DFT results

At the DD-PBE0 on HSE06 geometries level, the (Ti(Si)–As(Si)) defect complex in 4H-SiC [P63mc] (4H, charge state 0, S = 1/2, hexagonal and quasi-cubic Si sites, approximately Cs symmetry) shows a net spin on all the As atoms of 0.03 electrons, a net spin on all the C atoms of 0.11 electrons, a net spin on all the Si atoms of 0.11 electrons and a net spin on all the Ti atoms of 0.75 electrons.

According to PBEsol on HSE06 geometries, the (Sn(Ga)–N(As)) defect complex in zinc blende GaAs [F-43m] (charge state 0, total spin 1/2, approximate point group C3v) (remark: a mean over unlike nuclei or directions) has a net spin on all the As atoms of 0.42 electrons, a net spin on all the Ga atoms of 0.25 electrons, a net spin on all the N atoms of 0.17 electrons and a net spin on all the Sn atoms of 0.16 electrons.